r2SCAN+U predicts that orthorhombic MgMo₂O₅ (magnesium molybdenum oxide) [Cmcm] has a density of 4.89 g/cm³ and an energy above competing phases of 95 meV/atom.
r2SCAN+rVV10 gives tetragonal Zn₂GeTe₄ [I4̄] a density of 5.70 g/cm³, an energy above competing phases of 16 meV/atom and a cohesive energy of 2.78 eV/atom.
r2SCAN+rVV10 gives Mg7Au2In [P4/mmm] a density of 5.50 g/cm³, an energy above competing phases of 100 meV/atom, a cohesive energy of 2.55 eV/atom and a states at Fermi level of 0.30 per eV per atom.
r2SCAN gives orthorhombic La₄S₃ (lanthanum sulfide) [Cmmm] a density of 5.36 g/cm³, an energy above competing phases of 57 meV/atom, a cohesive energy of 5.54 eV/atom and a states at Fermi level of 0.55 per eV per atom.
r2SCAN gives TiAs2 [Pnnm] a density of 6.36 g/cm³, an energy above competing phases of 11 meV/atom, a cohesive energy of 4.17 eV/atom and a states at Fermi level of 0.18 per eV per atom.
r2SCAN predicts that orthorhombic titanium orthosilicate [Cmmm] has a density of 4.26 g/cm³, an energy above competing phases of 142 meV/atom and a cohesive energy of 6.48 eV/atom.
r2SCAN gives orthorhombic Y₂TeO₆ [P2₁2₁2₁] a density of 5.61 g/cm³, an energy above competing phases of -120 meV/atom and a cohesive energy of 5.85 eV/atom.
r2SCAN predicts that SrZnB2O5 [C2] has a density of 3.98 g/cm³, an energy above competing phases of 18 meV/atom and a cohesive energy of 5.90 eV/atom.
r2SCAN gives tetragonal Nd-Cd compound NdCd₆ [P4/mmm] a density of 7.87 g/cm³, an energy above competing phases of 59 meV/atom and a states at Fermi level of 0.58 per eV per atom.
r2SCAN+rVV10 gives monoclinic Ag₂CdSiTe₂Se₂ [C2] a density of 5.73 g/cm³, an energy above competing phases of 60 meV/atom and a cohesive energy of 3.15 eV/atom.
r2SCAN+rVV10 gives hexagonal Pr₁₀Sb₃Te₃ [P6̄2m] a density of 7.23 g/cm³, an energy above competing phases of -5 meV/atom and a states at Fermi level of 0.56 per eV per atom.
r2SCAN gives tetragonal Li-Ag compound Li₈Ag [I4/mmm] a density of 1.60 g/cm³, an energy above competing phases of 4 meV/atom, a cohesive energy of 1.77 eV/atom and a states at Fermi level of 0.42 per eV per atom.
r2SCAN+rVV10 gives Zn5Se4S [R3m] a density of 5.14 g/cm³, an energy above competing phases of 8 meV/atom and a cohesive energy of 3.08 eV/atom.
r2SCAN+rVV10 gives hexagonal Ta-Ni-In compound TaNi₆In [P6₃/mmc] a density of 11.11 g/cm³, a cohesive energy of 5.21 eV/atom and a states at Fermi level of 0.182 per eV per atom.
r2SCAN gives Y8As4S3 [C2/m] a density of 5.05 g/cm³, an energy above competing phases of 26 meV/atom, a cohesive energy of 5.44 eV/atom and a states at Fermi level of 0.45 per eV per atom.
r2SCAN+U gives hexagonal Mg₂Mn₃O₈ (magnesium manganese oxide) [P6₃mc] a density of 4.28 g/cm³ and an energy above competing phases of 21 meV/atom.